compound	space group	functional	remark	computed energy gap [eV]
Dy3Cu3Sb4	I-43d	hybrid DFT (HSE06)	4f levels left out	0.60
NaFe3(CO3)4	R32	r²SCAN+U	-	0.00
Sr2InSe4 (strontium indium selenide)	P-1	hybrid DFT (HSE06)	-	1.79
RbMnTiSe3 (rubidium manganese titanium selenide)	P21/m	hybrid DFT (HSE06)	-	1.62